DFT results

We ran r²SCAN on VMn$_2$Co$_3$As$_3$ (vanadium manganese cobalt arsenide) (Imm2, orthorhombic) (substrate: GaAs(001)) and found that its ε$_{misfit}$ on GaAs(001) (best simple lattice match) is 2.6 %.